Computed values

[ωB97M(2) with measured sublimation enthalpies] reaction Ru(cymene)(chd)(g) + 23/2 O3(g) → Ru(s) + 16 CO2(g) + 17/2 H2(g) + 5/2 H2O(g), chd: 1,3-cyclohexadiene, cymene: p-cymene (remark: the same calculation in ωB97M-V missed its lab check): reaction enthalpy at 298 K = -92.34 eV
[ωB97M-V with measured sublimation enthalpies] the reaction Pt(CH3)2(CO)2(g) + 1/2 CH3OH(g) → Pt(s) + 5/2 CO(g) + 2 CH4(g) (remark: this method missed its lab check): reaction enthalpy at 298 K = -1.31 eV
[ωB97M-V with measured sublimation enthalpies] reaction 1/3 [CuI]3(g) + SiH(CH3)3(g) → Cu(s) + SiI(CH3)3(g) + 1/2 H2(g) (remark: this method missed its lab check): reaction enthalpy at 298 K = -0.60 eV
[ωB97M(2) with measured sublimation enthalpies and rev-vdW-DF2's formation energy of the solid] reaction Sc(Me-amd)3(g) + SiH3N(CH3)2(g) → ScSi(s) + CH3NCH2(g) + 3 C2H4(g) + 6 HCN(g) + 13/2 H2(g), Me-amd: N,N'-dimethylacetamidinate (remark: the same calculation in ωB97M-V missed its lab check): reaction enthalpy at 298 K = 13.30 eV
[CCSD(T) with measured sublimation enthalpies and rev-vdW-DF2's formation energy of the solid] reaction NiCp2(g) + SiH2I2(g) → NiSi(s) + 2 CpH(g) + I2(g): reaction enthalpy at 298 K = 0.07 eV
[ωB97M(2) with measured sublimation enthalpies] reaction Co(iPr-amd)2(g) + 7/18 (CH3)2NNH2(g) → Co(s) + 17/9 HiPr-amd(g) + 7/18 CH3NCH2(g) + 5/18 CH3CN(g) + 1/3 HCN(g), HiPr-amd: N,N'-diisopropylacetamidine, iPr-amd: N,N'-diisopropylacetamidinate (remark: the same calculation in ωB97M-V missed its lab check): reaction enthalpy at 298 K = -0.11 eV
[ωB97M(2) with measured sublimation enthalpies and rev-vdW-DF2's formation energy of the solid] overall reaction 5 TiF4(g) + 13 SiH3N(CH3)2(g) → Ti5Si3(s) + 13 CH3NCH2(g) + 10 SiF2(g) + 26 H2(g) (remark: the same calculation in ωB97M-V missed its lab check): reaction enthalpy at 298 K = 26.16 eV
[CCSD(T) with measured sublimation enthalpies] overall reaction WBr5(g) + (5/4) SiH4(g) → W(s) + (5/4) SiBr4(g) + (5/2) H2(g): reaction enthalpy at 298 K = -3.49 eV
[CCSD(T) with measured sublimation enthalpies and rev-vdW-DF2's formation energy of the solid] reaction Ni(PF3)4(g) + 2 SiH3N(CH3)2(g) → NiSi2(s) + 2 HN(CH3)2(g) + 4 PF3(g) + 2 H2(g), per Ni(PF3)4 consumed: reaction enthalpy at 298 K = 0.95 eV
[ωB97M-V with measured sublimation enthalpies and rev-vdW-DF2's formation energy of the solid] reaction Cu(acac)2(g) + Al(CH3)3(g) + 5/2 H2(g) → CuAl(s) + 2 CH3C(O)CHCCH2(g) + 3 CH4(g) + 2 H2O(g), acac: acetylacetonate (remark: this method missed its lab check): reaction enthalpy at 298 K = 0.58 eV
[ωB97M-V with measured sublimation enthalpies and rev-vdW-DF2's formation energy of the solid] reaction Co(iPr-amd)2(g) + 2 SiHCl3(g) → CoSi(s) + 2 CH3CH(CH3)NC(CH3)NC(CH3)CH3(g) + SiCl4(g) + H2(g) + 2 HCl(g), iPr-amd: N,N'-diisopropylacetamidinate (remark: this method missed its lab check): reaction enthalpy at 298 K = 1.27 eV
[CCSD(T) with measured sublimation enthalpies and rev-vdW-DF2's formation energy of the solid] reaction Ni(Me-amd)2(g) + Al(CH3)3(g) → NiAl(s) + CH3NC(CH3)NCH2(g) + CH3CHNCH3(g) + 3/2 C2H4(g) + HCN(g) + 5/2 H2(g), Me-amd: N,N'-dimethylacetamidinate: reaction enthalpy at 298 K = 2.11 eV
[ωB97M-V with measured sublimation enthalpies] MoI4(g) + 4 BH3(g) → Mo(s) + 4 BH2I(g) + 2 H2(g) (remark: this method missed its lab check): reaction enthalpy at 298 K = -2.75 eV
[ωB97M-V with measured sublimation enthalpies and rev-vdW-DF2's formation energy of the solid] reaction 3/2 Ti(N(CH3)2)2Cl2(g) + 5 Al(C2H5)3(g) → TiAl(s) + 3 Al(N(CH3)2)(C2H5)2(g) + Al(C2H5)2Cl(g) + 1/2 TiCl4(g) + 7/2 C2H4(g) + 7/2 C2H6(g) (remark: this method missed its lab check): reaction enthalpy at 298 K = -0.24 eV
[CCSD(T) with measured sublimation enthalpies and rev-vdW-DF2's formation energy of the solid] reaction 2 Ni(dmap)2(g) + 13 Al(CH3)2Cl(g) → Ni2Al3(s) + 7/2 Al(dmap)(CH3)2(g) + 1/2 Al(dmap)Cl2(g) + 6 Al(CH3)Cl2(g) + 13/2 C2H2(g) + 13 H2(g), dmap: 1-dimethylamino-2-propoxide: reaction enthalpy at 298 K = 8.36 eV
[CCSD(T) with measured sublimation enthalpies] the reaction Ir(hfac)(CO)2(g) + 7 H2O(g) → Ir(s) + CF3CHO(g) + 5 CO2(g) + 11/2 H2(g) + 3 HF(g), hfac: hexafluoroacetylacetonate: reaction enthalpy at 298 K = 0.53 eV
[ωB97M(2) with measured sublimation enthalpies] the reaction Rh(CH2CHCH2)(CO)2(g) + 7/2 O3(g) → Rh(s) + 5 CO2(g) + 5/2 H2O(g) (remark: the same calculation in ωB97M-V missed its lab check): reaction enthalpy at 298 K = -30.48 eV
[CCSD(T) with measured sublimation enthalpies and rev-vdW-DF2's formation energy of the solid] reaction TiI4(g) + 6 SiH4(g) → TiSi2(s) + 4 SiH3I(g) + 6 H2(g), per TiI4 consumed: reaction enthalpy at 298 K = -0.80 eV
[ωB97M(2) with measured sublimation enthalpies and rev-vdW-DF2's formation energy of the solid] reaction 5 MoBr4(g) + 29/3 SiH3CH3(g) → Mo5Si3(s) + 20/3 SiBr3CH3(g) + 13 H2(g) + 3 CH4(g) (remark: the same calculation in ωB97M-V missed its lab check): reaction enthalpy at 298 K = -20.22 eV
[ωB97M(2) with measured sublimation enthalpies and rev-vdW-DF2's formation energy of the solid] reaction 3 Rh(acac)3(g) + 4/3 Si3H8(g) → Rh3Si4(s) + 9 CH3CCH(g) + 9 CH2CO(g) + 5/6 H2(g) + 9 H2O(g), acac: acetylacetonate (remark: the same calculation in ωB97M-V missed its lab check): reaction enthalpy at 298 K = 18.66 eV
[ωB97M(2) with measured sublimation enthalpies and rev-vdW-DF2's formation energy of the solid] reaction Cu(hfac)(cod)(g) + 3 Al(CH3)3(g) → CuAl2(s) + Al(hfac)(CH3)2(g) + cod(g) + 7/3 CH3CCH(g) + 35/6 H2(g), cod: 1,5-cyclooctadiene, hfac: hexafluoroacetylacetonate (remark: the same calculation in ωB97M-V missed its lab check): reaction enthalpy at 298 K = 4.13 eV
[ωB97M(2) with measured sublimation enthalpies] Ni(CH2CHCH2)2(g) + 6 O2(g) → Ni(s) + 6 CO2(g) + 5 H2(g) (remark: the same calculation in ωB97M-V missed its lab check): reaction enthalpy at 298 K = -24.89 eV
[CCSD(T) with measured sublimation enthalpies and rev-vdW-DF2's formation energy of the solid] reaction NbH3Cp2(g) + 4 SiH3Cl(g) → NbSi2(s) + 2 CpH(g) + 2 SiH2Cl2(g) + 9/2 H2(g): reaction enthalpy at 298 K = -1.19 eV
[CCSD(T) with measured sublimation enthalpies and rev-vdW-DF2's formation energy of the solid] reaction MoOCl4(g) + 4 SiH2I2(g) → MoSi2(s) + SiCl4(g) + SiI2(g) + H2O(g) + 6 HI(g): reaction enthalpy at 298 K = -0.73 eV
[ωB97M(2) with measured sublimation enthalpies and rev-vdW-DF2's formation energy of the solid] reaction 2 Ni(dmap)2(g) + SiH3CH3(g) → Ni2Si(s) + 2 Hdmap(g) + 2 CH3N(CH3)CH2C(CH3)O(g) + 3/2 H2(g) + CH3(g), Hdmap: 1-dimethylamino-2-propanol, dmap: 1-dimethylamino-2-propoxide (remark: the same calculation in ωB97M-V missed its lab check): reaction enthalpy at 298 K = 2.09 eV
[ωB97M(2) with measured sublimation enthalpies and rev-vdW-DF2's formation energy of the solid] the reaction Ni(iPr-amd)2(g) + 4 AlH3(N(CH3)3)(g) → NiAl3(s) + AlH2(iPr-amd)(g) + 4 N(CH3)3(g) + 2 CH3CHCH2(g) + CH3CN(g) + 9/2 H2(g) + NH3(g), iPr-amd: N,N'-diisopropylacetamidinate (remark: the same calculation in ωB97M-V missed its lab check): reaction enthalpy at 298 K = -0.95 eV
[ωB97M-V with measured sublimation enthalpies and rev-vdW-DF2's formation energy of the solid] reaction Co(acac)2(g) + 2 SiH2Cl2(g) → CoSi2(s) + 2 CH3CCH(g) + 2 HCHO(g) + 2 CO(g) + H2(g) + 4 HCl(g), acac: acetylacetonate (remark: this method missed its lab check): reaction enthalpy at 298 K = 8.82 eV